## ScAlGa$_{2}$O$_{6}$ (Cm)
MS2 results
remark: doubtful: it includes the strain energy of another functional's geometry
E$_{mix}$ (ref. ScGa$_{3}$O$_{6}$ and ScAl$_{3}$O$_{6}$, both Cm): -10.42 meV/atom

## ScAl$_{2}$GaO$_{6}$ (Cm)
MACE-MPA-0 (machine-learned potential) results
remark: doubtful: the cell and its end members may not have kept one structure
E$_{mix}$ (ref. ScGa$_{3}$O$_{6}$ and ScAl$_{3}$O$_{6}$, both Cm): 15.22 meV/atom